Ni2In-type europium dihydride; r²SCAN; mean Bader atomic volume of europium: 19.2 Å³; mean Bader atomic volume of hydrogen: 9.2 Å³
Na2O4Pu (space group Pbam); r2SCAN+U; mean Bader atomic volume of sodium: 8.3 Å³; mean Bader atomic volume of plutonium: 14.4 Å³; mean Bader atomic volume of oxygen: 15.8 Å³
Ba2O18Ru4Ti3 (space group P2_1/c); r²SCAN; mean Bader atomic volume of barium: 22.6 Å³; mean Bader atomic volume of titanium: 6.9 Å³; mean Bader atomic volume of ruthenium: 9.7 Å³; mean Bader atomic volume of oxygen: 12.2 Å³
Ca3InSb3 (space group Pnma); r2SCAN+rVV10; mean Bader atomic volume of calcium: 15.5 Å³; mean Bader atomic volume of indium: 24.9 Å³; mean Bader atomic volume of antimony: 47.4 Å³
Al6NiPd5 (space group Immm); r²SCAN; mean Bader atomic volume of nickel: 17.7 Å³; mean Bader atomic volume of palladium: 21.7 Å³; mean Bader atomic volume of aluminum: 6.6 Å³
B2Se4Sr (space group P2_1/c); r²SCAN; mean Bader atomic volume of strontium: 20.5 Å³; mean Bader atomic volume of boron: 6.6 Å³; mean Bader atomic volume of selenium: 30.7 Å³
CuLaPt2Zn (space group I-4m2); r²SCAN; mean Bader atomic volume of lanthanum: 20.4 Å³; mean Bader atomic volume of platinum: 23.5 Å³; mean Bader atomic volume of copper: 13.8 Å³; mean Bader atomic volume of zinc: 13.5 Å³
Mn4Si2Zr (space group P4_2/mnm); r²SCAN; mean Bader atomic volume of zirconium: 14.4 Å³; mean Bader atomic volume of manganese: 12.4 Å³; mean Bader atomic volume of silicon: 17.6 Å³
Cu5Ga2Sr (space group Immm); r²SCAN; mean Bader atomic volume of strontium: 17.9 Å³; mean Bader atomic volume of copper: 15.5 Å³; mean Bader atomic volume of gallium: 17.2 Å³
osmium tetraoxide (space group C2/c); r2SCAN+rVV10; mean Bader atomic volume of osmium: 11.9 Å³; mean Bader atomic volume of oxygen: 15.5 Å³
NdCdPO (space group R-3m); r²SCAN; mean Bader atomic volume of neodymium: 18.3 Å³; mean Bader atomic volume of cadmium: 19.0 Å³; mean Bader atomic volume of phosphorus: 25.8 Å³; mean Bader atomic volume of oxygen: 15.7 Å³
Al2BaMg3 (space group C2/m); r²SCAN; mean Bader atomic volume of barium: 31.5 Å³; mean Bader atomic volume of magnesium: 10.7 Å³; mean Bader atomic volume of aluminum: 49.5 Å³
3R β-cuprous thiocyanate (space group R3m); r²SCAN; mean Bader atomic volume of copper: 14.0 Å³; mean Bader atomic volume of carbon: 11.7 Å³; mean Bader atomic volume of nitrogen: 21.3 Å³; mean Bader atomic volume of sulfur: 20.9 Å³
Co4MnSn6 (space group Cm); r²SCAN; mean Bader atomic volume of manganese: 15.7 Å³; mean Bader atomic volume of cobalt: 14.0 Å³; mean Bader atomic volume of tin: 21.5 Å³
CuIn4PdSc2 (space group Amm2); r²SCAN; mean Bader atomic volume of scandium: 13.2 Å³; mean Bader atomic volume of palladium: 22.8 Å³; mean Bader atomic volume of copper: 18.1 Å³; mean Bader atomic volume of indium: 23.4 Å³
CaTaF7 (space group P21/m); r²SCAN; mean Bader atomic volume of calcium: 11.8 Å³; mean Bader atomic volume of tantalum: 8.5 Å³; mean Bader atomic volume of fluorine: 12.6 Å³
FeCoB2 (space group Pmn21); r²SCAN; mean Bader atomic volume of iron: 8.7 Å³; mean Bader atomic volume of cobalt: 8.8 Å³; mean Bader atomic volume of boron: 6.9 Å³
Cl6Cs2GdK (space group Fm-3m); r2SCAN+rVV10; mean Bader atomic volume of cesium: 42.9 Å³; mean Bader atomic volume of potassium: 18.7 Å³; mean Bader atomic volume of gadolinium: 15.7 Å³; mean Bader atomic volume of chlorine: 36.9 Å³
CaZn3 (space group R-3m); r²SCAN; mean Bader atomic volume of calcium: 14.3 Å³; mean Bader atomic volume of zinc: 19.6 Å³
As2NiZr2 (space group P6_3/mmc); r²SCAN; mean Bader atomic volume of zirconium: 14.3 Å³; mean Bader atomic volume of nickel: 13.4 Å³; mean Bader atomic volume of arsenic: 22.8 Å³
Au6BaSi2 (space group P4/mmm); r²SCAN; mean Bader atomic volume of barium: 23.3 Å³; mean Bader atomic volume of gold: 20.4 Å³; mean Bader atomic volume of silicon: 15.9 Å³
C12H8O4N2 (space group P-1); r2SCAN+rVV10; mean Bader atomic volume of carbon: 8.7 Å³; mean Bader atomic volume of hydrogen: 4.5 Å³; mean Bader atomic volume of oxygen: 16.6 Å³; mean Bader atomic volume of nitrogen: 14.6 Å³
Ca2N2Se (space group P-1); r²SCAN; mean Bader atomic volume of calcium: 13.1 Å³; mean Bader atomic volume of nitrogen: 15.1 Å³; mean Bader atomic volume of selenium: 36.4 Å³
ordered Zr0.75Ti0.25N (space group R-3m); r²SCAN; mean Bader atomic volume of zirconium: 11.2 Å³; mean Bader atomic volume of titanium: 8.4 Å³; mean Bader atomic volume of nitrogen: 12.3 Å³